Computed values

r²SCAN+rVV10 predicts that the band of the Si-O stretch of OH bonded to Si (mixed with the motion of the slab's own bonds; the lower in wavenumber of 2 such; 2 modes per cell) at the reacting site after the step O-H* + SiMe3(NEt2) → O-SiMe2(NEt2)* + CH4 on (101)-oriented alpha-cristobalite SiO₂ with 4.9 Q3 Si-OH surface sites per nm² (cell area 1.6 nm²) (remark: the product may have lower forms) has a mean length of the stretching bonds of 1.629 Å, a Cartesian force constant between the bond's two atoms (along the bond) of 26.2 eV/Å² and a share of the named motion in the band of 66 %.
rev-vdW-DF2 predicts that the band of the Al-O stretch of OH bonded to two Al (3 modes per cell) at the reacting site after the step O-H* + HfI4 → O-HfI3* + HI on hydroxylated α-Al2O3(0001), with 15.3 bridging OH per nm² (1.4 nm² cell) (remark: the product may have lower forms) has a mean length of the stretching bonds of 1.817 Å.
r²SCAN+rVV10 predicts that the band of the antisymmetric Hf-N stretch of NH2 bonded to Hf (mixed with the rock of NH2 bonded to Hf; the lower in wavenumber of 2 such; one mode per cell) at the reacting site after the step N-H* + N-Hf(NH2)3* → (N)2Hf(NH2)2* + NH3 (earlier: HfCl4 binds at N-H and loses Cl as HCl, then NH3 replaces the grafted group's Cl with NH2, releasing HCl (three times)) on β-Si₃N₄(0001) with NH₂ and NH coverages of 6.0 and 6.0 nm⁻² (cell area 1.5 nm²) (remark: the product may have lower forms) has a mean length of the stretching bonds of 2.098 Å, a Cartesian force constant between the bond's two atoms (along the bond) of 13.1 eV/Å² and a share of the named motion in the band of 51 %.
rev-vdW-DF2 predicts that the band of the antisymmetric Al-C stretch of CH3 bonded to Al (mixed with the skeletal bend at Al bonded to two C and two O; one mode per cell) at the reacting site before the step AlMe2* → AlMe* + Me* (earlier: AlMe3 monomer dissociates at its bond to Me) on bare amorphous-InGaZnO₄ surface (cell area 1.2 nm²) (remark: one small patch, and a learned potential made the glass) has a mean length of the stretching bonds of 1.981 Å.